compound & symmetry & theory & calculated band gap [eV] \\
\hline
AlZnNaAs$_{2}$ & #156 & r2SCAN meta-GGA & 1.09 \\
Tc$_{7}$U$_{4}$Si$_{6}$ & #229 & r2SCAN meta-GGA & 0.00 \\